First-principles data

Formula  Space group  Functional  Result
Al$_{5}$NbRh$_{4}$  #123  LDA  theoretical energy band gap 0.00 eV
CoCrFePb  #216  PBEsol  lowest optical phonon frequency at Γ (imaginary shown as negative) 182.7 cm^-1